{"compound": "MgCu2GeSe4", "space_group": "I-4, #82", "method": "PET-OMAD-S (machine-learned potential)", "bulk modulus [GPa]": 62}